Calculated properties

According to LDA, the Bi₂O₂Se (101) surface in I4/mmm, No. 139 (3.7 Å film) has a calculated smallest direct gap of 1.943 eV. According to optB88-vdW, a sheet of Bi3Sb3Se4Te5 in Cm (1 layer) has a calculated smallest direct gap of 1.056 eV.